Within r2SCAN on HSE06 geometries, In on Sn's site next to Sb on Sn's site in rutile SnO2 [P42/mnm] (charge +1, spin 1/2, about Cs symmetry, nucleus: Sn with 6 O at 2.01 to 2.17 Å, 2.17 Å from the atom with the most spin) (remark: the isotropic part lacks core polarization) is found to have an isotropic component of the tin-119 hyperfine tensor of 120 MHz and an A_dip(¹¹⁹Sn) (A∥ = A_iso + 2A_dip) of 4.84 MHz. Within DD-PBE0 on HSE06 geometries, Ca on Ga's site next to Sn on Ga's site in beta-Ga2O3 [C2/m] (charge +1, spin 1/2, on the Ga site with 6 O at a mean 2.00 Å and the Ga site with 6 O at a mean 2.00 Å, about C1 symmetry, nucleus: Sn with 6 O at 2.02 to 2.10 Å, part of the defect, 5.03 Å from the atom with the most spin) (remark: the isotropic part lacks core polarization) is found to have an isotropic component of the tin-119 hyperfine tensor of 3.08 MHz and an A_dip(¹¹⁹Sn) (A∥ = A_iso + 2A_dip) of -0.31 MHz.